Compound	Symmetry	System	Theory	Remark	Result
amorphous In-Zn oxide (In:Zn = 5:1)	-	O atom (bonded to 3 In and 1 Zn; 3.97 Å from the defect) at an O vacancy holding one H (charge -1; as H on metal; the missing O was bonded to 3 In; nearest metals In at 1.9 Å, In at 2.0 Å, In at 2.4 Å, In at 2.7 Å and Zn at 4.0 Å)	DFT-r2SCAN	such values missed their lab check; a learned potential made the glass; the structure isn't a minimum in HSE06; it may ionize in a larger cell; metals trap two of the electrons, and in HSE06 such forms are almost never as stable as charge +1; the sign means little, as η is near 1	quadrupole coupling C_Q of ¹⁷O -1.72 MHz; field-gradient asymmetry η 0.94
(0001)-oriented beta-Si3N4 with surface concentrations of 6.0 NH2/nm2 and 6.0 NH/nm2	-	reaction N-SiH2(NEt2)* + N → N-SiH2(NEtCHMe)* + NH (hydrogen abstraction by a radical; following N-H* + SiH2(NEt2)2 → N-SiH2(NEt2)* + HNEt2; the grafted Si is bonded to one NH of the surface), 1.50 nm² cell	r²SCAN+rVV10	-	N-H distance at the transition state (a bond that the reaction forms) 1.26 Å; C-H distance at the transition state (a bond that the reaction breaks) 1.41 Å; lower bound on the transition state's imaginary frequency 1342 cm-1
clean TiN(100)	-	reaction Ru(tmm)(CO)3 → Ru(tmm)(CO)2* + CO* (Ru(tmm)(CO)3 = tricarbonyl(trimethylenemethane)ruthenium) at a full inhibitor layer of ethanol (bound by EtOH → C2H5O* + ½ H2; 6.7 per nm²), 1.78 nm² cell	r²SCAN+rVV10	not checked against measurements; its electronic state is in doubt	activation barrier (from the adsorbed state) 2.38 eV
gas-phase dissociation GeMe(OH)2 → GeMe(OH) + OH	-	-	CCSD(T)//ωB97X-D3(BJ)	not checked against measurements	bond dissociation energy at 0 K 2.75 eV
methylated amorphous SiO2 (a model of SiOCH), with 2.8 Si-CH3 and 1.4 OH per nm²	-	reaction nPrCOOH → C4H7O2* + H* (by O-H scission, opening one of the surface's Si-O bonds; nPrCOOH = butanoic acid), 1.45 nm² cell, gas at 10 Pa	transition-state theory on optB88-vdW//r²SCAN+rVV10	r2SCAN+rVV10 missed its lab check on sticking probabilities; one patch of a glass that a learned potential made; the product can fall back, so it assumes a further step that takes 1 s; the slab may have a lower form; with estimated vibrations	log10 of the net rate per site in s⁻¹, ignoring competing reactions (150 °C) -14.2; log10 of the net rate per site in s⁻¹, ignoring competing reactions (250 °C) -14.3; log10 of the net rate per site in s⁻¹, ignoring competing reactions (350 °C) -14.4; log10 of the net rate per site in s⁻¹, ignoring competing reactions (450 °C) -14.4
gaseous Mo(tBu)Cl4	-	name: (tert-butyl)tetrachloromolybdenum	ωB97M-V//ωB97X-D3(BJ)	not checked against measurements	adiabatic electron affinity 3.79 eV
slab model of the antipolar orthorhombic Pbca HfO2 (211) surface (free-standing, 2 cation layers)	-	indexed on a 10.0 × 5.2 × 5.0 Å cell, bare	r²SCAN+rVV10	this method missed its lab check	change from the bulk in the spacing between cation layers 1 and 2 (counted from the surface, mean of both faces) 0.5 %
reaction of HF with SiF3(GeH3) in water to give SiF4 and GeH4	-	undissociated molecules at 1 mol/L in pure water, no explicit solvent	ωB97M-V/C-PCM//B3LYP-D4	checked against only a few measurements	Gibbs energy of reaction at 25 °C -119.3 kJ/mol
SnF4(001)	-	reaction Sn(CH3)4* → Sn vacancy + Sn(CH3)4(g) at a top Sn atom (originally bonded to 6 F), 1.65 nm² cell	ωB97M-V//r²SCAN+rVV10	not checked against measurements; a state is an ion pair, not a neutral adsorbed molecule; a state may be metastable	desorption energy of the etch product 2.29 eV
Ni6Si2B	No. 189	r2SCAN structure	PBEsol + Boltzmann transport with a constant mean free path	the same calculation in r2SCAN missed its lab check; so anisotropic that a polycrystal's value can lie far from the mean	ordinary weak-field Hall coefficient at 295 K (negative if electron-like) (field along a) 2.13 ×10⁻¹⁰ m³/C; ordinary weak-field Hall coefficient at 295 K (negative if electron-like) (field along c) -2.09 ×10⁻¹⁰ m³/C; ordinary weak-field Hall coefficient at 295 K (negative if electron-like) (averaged over directions) 0.724 ×10⁻¹⁰ m³/C
initially clean GaN(10-10) with 3.0 adsorbed HF molecules per nm²	-	0.99 nm² cell	rev-vdW-DF2//r²SCAN+rVV10	-	shift of the vacuum level from the unmodified surface (against the potential deep in the slab) 1.10 eV
(2×1)-reconstructed Si(100) surface with each dimer atom capped by one H	-	C atom (in C4F5; bonded to 2 C, and to Si of the surface) of reacted hexafluorobutadiene (split into C4F5 (on Si) and F (on Si)), coverage 0.85 per nm²	PBEsol ΔSCF on r²SCAN+rVV10 geometries	its lab check passed, but had no case like this; other products may be lower	core-level C 1s binding energy (from the vacuum level of the adsorbate-free surface, calibrated to one measured line) 289.51 eV
acidic Ga–O hydrolysis (cluster: Ga(OH)F(H2O)-OGa(OH)2(H2O), model for: Ga2O3, etchant: aq. H3O⁺)	-	3 further explicit waters, etchant at 1 mol/L, hydrolysis	PBE0-D3(BJ)/SMD//B3LYP-D4	this method missed its lab check; the metal has fewer neighbors than in many solids, so may react far more easily than its film; the metal may hold too few waters; ωB97M-V's barriers on metals are below measured ones; forms with a further bridge, which can be much lower, were left out	Gibbs energy barrier at 25 °C (largest rise from the reactants or any minimum reached first) 34.5 kJ/mol; log10 of the Eyring rate per bond in s⁻¹ (25 °C, 1 mol/L of etchant) 6.7
WO4²⁻ (aq)	-	tetrahedral, singlet	ωB97M-V/SMD//B3LYP-D4 with 12 explicit outer waters	-	mean total intrinsic atomic orbital charge on the outer waters -0.58 e
normal Ga-O bond near the interface of a-HfO2 on a-InGaZnO4	-	1.4 Å into the amorphous InGaZnO4 from interface 2, total charge 0, reaction: among the atoms of Ga-O + H2, a step that breaks Ga-O and H-H and forms Ga-O, In-H, Zn-O and O-H	DFT-HSE06	one path at one site in one model; not checked against measurements	energy of the initial state relative to the neutral site alone and H2 in the gas 1.50 eV; energy of the final state relative to the neutral site alone and H2 in the gas 1.31 eV
gaseous FeH(CO)3	-	name: tricarbonylhydridoiron	PBE0-D3(BJ)//ωB97X-D3(BJ)	not checked against measurements	vertical ionization energy 8.07 eV; adiabatic ionization energy 7.76 eV; vertical electron affinity 1.20 eV
Ge cluster model GeH2(OH)-GeH3 undergoing Ge-Ge oxidation by HO2⁻ in water	-	3 further explicit waters, etchant at 1 mol/L, one-step oxidation	ωB97M-V/SMD//B3LYP-D4	this method missed its lab check; ωB97M-V's barriers for Ge and SiGe are far above those from measured etch rates	Gibbs energy barrier at 25 °C (largest rise from the reactants or any minimum reached first) 86.0 kJ/mol; log10 of the Eyring rate per bond in s⁻¹ (25 °C, 1 mol/L of etchant) -2.3; log10 of the second-order Eyring rate constant per bond in L mol⁻¹ s⁻¹ (25 °C, dilute limit) -2.3
SiH3N(CH3)2* dissociation to N(CH3)2* and SiH3* on the Si termination of ZrSi2(021) (c < a < b setting)	-	-	rev-vdW-DF2	this method missed its lab check; the path may rise further; only an estimate, as no saddle converged	activation barrier from the adsorbed reactant 0.24 eV; energy of the transition state relative to the gas-phase reactant -0.93 eV
gas-phase ion-pair formation e⁻ + ZrCl(OMe) → ZrCl⁺ + OCH3⁻ + e⁻	-	-	B2GP-PLYP-D3(BJ)//ωB97X-D3(BJ)	not checked against measurements; a ground state's spin is unsure	thermochemical threshold energy at 0 K 10.35 eV
interstitial H in amorphous In-Ga-Zn oxide (In:Ga:Zn = 1:1:2)	-	mean over O sites bonded to 2 In + 2 Zn	DFT-r2SCAN	a learned potential made the glass; not checked against measurements	energy relative to the average O site (charge +1) 0.01 eV
clean (111) surface of copper	-	MoOCl4 adsorbed, 0.88 nm² cell	r²SCAN+rVV10	-	shortest distance from the molecule's Cl to the surface's Cu 2.34 Å; shortest distance from the molecule's Mo to the surface's Cu 3.08 Å; elongation of the molecule's most stretched Mo-Cl bond on adsorption 7 %; net Bader charge of the adsorbed molecule -1.02 e
Ti3SiC2	P63/mmc	W migration by the vacancy mechanism, on Si's site, paired with a vacancy of Si	PBEsol on r²SCAN geometries	the same calculation in r2SCAN missed its lab check	activation energy of diffusion at a fixed vacancy concentration 0.97 eV
amorphous phase of In-Ga-Zn-O with 10:1:1 cation stoichiometry	-	O atom (bonded to 3 In at 2.08 to 2.25 Å), defect-free, quenched sample 4	r²SCAN with semicore states	such values missed their lab check; a learned potential made the glass	quadrupole coupling C_Q of ¹⁷O 3.73 MHz
Mo at the symmetric tilt GB in hcp Ru with boundary plane (11-22) and tilt axis [1-100]	-	substituting for Ru, 1.06 solute atoms per nm²	DFT-r2SCAN	-	shortest Mo-Ru distance 2.66 Å; Bader charge of the Mo solute 0.84 e; expansion normal to the boundary, relative to the clean one 0.01 Å
rutile TiO2 codoped with 1 Sc_Ti and 1 P_Ti per 8 f.u.	-	lowest arrangement found, stress-free, space group Cm, the ideal rutile cell's axes a ≤ b	DFT-PBEsol	the same calculation in r2SCAN+rVV10 missed its lab check; the cell is polar, so this may be a frozen ferroelectric's response; undoped rutile TiO2 comes out much too soft	soft-mode frequency along a 20 cm-1; soft-mode frequency along b 20 cm-1; soft-mode frequency along c 118 cm-1; soft-mode share of the ionic permittivity along a 0.33; soft-mode share of the ionic permittivity along b 0.33; soft-mode share of the ionic permittivity along c 0.24
wurtzite Al0.67Sc0.33N with B on 12.5% of the cation sites	-	stress-free, one quasi-random Al26Sc16B6N48 cell	DFT-HSE06	-	static permittivity perpendicular to c (at fixed strain) 10.27; static permittivity along c (at fixed strain) 16.21
an isolated pair of neutral H and Ir atoms	-	lowest electronic state found, classical scattering by the repulsive part of the potential, by centre-of-mass energy	scalar-relativistic ωB97M-V	not checked against measurements	momentum-transfer cross section (at 100 eV) 1.17 Å²; momentum-transfer cross section (at 300 eV) 0.591 Å²; momentum-transfer cross section (at 1000 eV) 0.231 Å²; momentum-transfer cross section (at 3000 eV) 0.0854 Å²
Cl_O in W(110)/m-HfO2(010)/W(110) (O excess of 5.6 nm⁻²)	-	2.1 Å from the electrode's outer plane at interface 1, at a site bonded to 2 Hf + 2 W, 9.4×10¹³ per cm²	DFT-HSE06	one site in one model; the defect moves or rebonds away from this site; includes another atom's leaving its site; includes a wider rearrangement of the stack; only its sign was checked against measurements	shift of the electron barrier (positive if the effective work function rises) -0.28 eV
amorphous Al2O3 surface with an OH density of 7.2 nm⁻²	-	reaction O-H* + AlMe2(OiPr) → O-AlMe(OiPr)* + CH4 (AlMe2(OiPr) = isopropoxodimethylaluminium) at a full inhibitor layer of acetylacetone (enol) (bound by Hacac + OH* → C5H7O2* + H2O; 3.6 per nm²), 1.11 nm² cell, gas at 10 Pa	transition-state theory on optB88-vdW//r²SCAN+rVV10	not checked against measurements; one patch of a glass that a learned potential made; the slab has a lower form; with estimated vibrations	log10 of the net rate per site in s⁻¹, ignoring competing reactions (150 °C) -6.0; log10 of the net rate per site in s⁻¹, ignoring competing reactions (250 °C) -3.3; log10 of the net rate per site in s⁻¹, ignoring competing reactions (350 °C) -3.4
CsCl-type IrAl(110) with one adsorbed Si atom per cell	-	101 Å² surface cell	DFT-r2SCAN	not checked against measurements; a wider cell would probably scatter more	fraction of reflected electrons that keep their in-plane wavevector 0.92; fraction of electrons reflected into another band 0.06
ZrO2 in the monoclinic P21/c phase with cation-site fractions of 6.25% Gd and 3.12% Ti and a compensating O-site vacancy fraction of 1.56%	-	stress-free, one quasi-random Zr29Gd2TiO63 cell	DFT-PBEsol	not checked against measurements	energy relative to the polar Pca21 phase -46.2 meV per formula unit
reaction of TiBr4 with Si2Cl6 to form Ti(SiCl3)Br3 and SiBrCl3 in the gas phase	-	-	transition-state theory with Eckart tunneling on r²SCAN-D4//ωB97X-D3(BJ)	not checked against measurements	log10 of the rate constant in cm³ molecule⁻¹ s⁻¹ (100 °C, high-pressure limit) -48.8; log10 of the rate constant in cm³ molecule⁻¹ s⁻¹ (200 °C, high-pressure limit) -41.7; log10 of the rate constant in cm³ molecule⁻¹ s⁻¹ (300 °C, high-pressure limit) -37.1; log10 of the rate constant in cm³ molecule⁻¹ s⁻¹ (400 °C, high-pressure limit) -33.9